Calculated properties

With HSE06, we obtain for a Zr dopant on a Hf site (Zr_Hf) in HfO₂ (hafnium oxide) in #29 (charge -1, spin 1/2, about C1 symmetry, nucleus: Hf with 7 O at 2.06 to 2.22 Å, 3.51 Å from the atom with the most spin) (remark: hardly checked against measurements for such a metal; the electron may be partly the host's own; the isotropic part lacks core polarization) a ¹⁷⁷Hf Fermi contact hyperfine interaction of 24.8 MHz and a ¹⁷⁷Hf anisotropic hyperfine parameter b (A∥ = a + 2b) of -0.72 MHz.
With HSE06, we obtain for a Sc–Y defect pair (Sc_Hf–Y_Zr) in ordered Hf₀.₅Zr₀.₅O₂ in #7 (polar orthorhombic phase, Hf and Zr in alternate (001) planes, charge -1, spin 1/2, about C1 symmetry, nucleus: Hf with 7 O at 2.04 to 2.22 Å, 2.17 Å from the atom with the most spin) (remark: this charge is never the stable one; the isotropic part lacks core polarization) a ¹⁷⁷Hf Fermi contact hyperfine interaction of -19.3 MHz and a ¹⁷⁷Hf anisotropic hyperfine parameter b (A∥ = a + 2b) of -0.68 MHz.